4H-silicon carbide in P6₃mc, hexagonal, pair made of a missing Si atom and C-site S, 4H polytype, charge -2, Cs symmetry, atom: the defect's S, with 3 Si as neighbours; RPBE at r2SCAN's lattice; largest wavenumber from the one-atom partial Hessian (rest of the lattice frozen) 388 1/cm
o-hafnium oxide in Pca2₁, orthorhombic, O-site C, charge +2, at a 4-fold site of O, C1 symmetry, atom: the defect's C, with 2 O and 3 Hf as neighbours; r²SCAN; largest wavenumber from the one-atom partial Hessian (rest of the lattice frozen) 776 1/cm; Einstein wavenumber along the intermediate principal axis (all other atoms fixed) 707 1/cm; ν̃_E (softest axis, all other atoms fixed) 490 1/cm
monoclinic zirconia in P2₁/c, monoclinic, pair made of Zr-site Sc and O-site Cl, charge +2, at a 3-fold site of O, C1 symmetry, atom: the defect's Cl, with 1 O, 1 Sc and 2 Zr as neighbours; HSE06 at r2SCAN's lattice; largest wavenumber from the one-atom partial Hessian (rest of the lattice frozen) 416 1/cm
α-alumina, pair made of O-site N and Al-site Ga, charge +4, C1 symmetry, atom: the defect's N, with 2 O and 2 Al as neighbours; r²SCAN; largest wavenumber from the one-atom partial Hessian (rest of the lattice frozen) 839 1/cm; Einstein wavenumber along the intermediate principal axis (all other atoms fixed) 727 1/cm; ν̃_E (softest axis, all other atoms fixed) 453 1/cm